Simulation summary

With r2SCAN, we obtain for CuPt-ordered Ga2AsP (R3m) (at 300 K) a lattice heat conductivity of 42 W/m-K, an isotopically pure lattice thermal conductivity of 43 W/m-K, a lattice thermal conductivity of a polycrystal with 100 nm grains of 14 W/m-K, a lattice heat diffusivity of 24 mm²/s, an isochoric heat capacity per unit volume of 1.74 MJ/(m³ K) and a heat-capacity-weighted anharmonic linewidth (% of frequency) of 0.56. Measurements on GaP0.5As0.5 (alloy, F-43m) find a thermal conductivity of 0.14 W/(cm K), or 14 W/(m K) (polycrystal, 273 K, Te-, Se- or Si-doped, n = 2-4e18 cm-3).